Formula	Symmetry	Functional	Elastic modulus C<sub>33</sub> [GPa]	Elastic modulus C<sub>44</sub> [GPa]	Polycrystalline Poisson's ratio ν (Hill average)	Longitudinal wave velocity of the polycrystalline aggregate [km/s]	Shear sound speed (polycrystalline) [km/s]	Θ<sub>D</sub> (elastic) [K]
LaZr<sub>2</sub>Ir<sub>2</sub>	No. 139	GGA-PBEsol	181.1	22.97	0.388	4.133	1.768	211.6